CsRb2LuF6 (space group Fm-3m) by DFT (r2SCAN) → volume 23 Å³/atom
Zr6CoSb2 (space group P-62m) by DFT (r2SCAN) → volume 21 Å³/atom
AuSc2Tc (space group Fm-3m, No. 225) by DFT (LDA) → volume 17 Å³/atom
OsTh (space group Pm-3m, No. 221) by DFT (r2SCAN) → volume 23 Å³/atom
NaRbTe2Zn (space group C2/c, No. 15) by r2SCAN+rVV10 → volume 35 Å³/atom
GaLaO4Zn (space group I-4, No. 82) by DFT (r2SCAN) → volume 14 Å³/atom
Pb2TiSnO6 (space group I4mm) by hybrid DFT (HSE06) → volume 13 Å³/atom
BaIZn (space group P-3m1, No. 164) by r2SCAN+rVV10 → volume 38 Å³/atom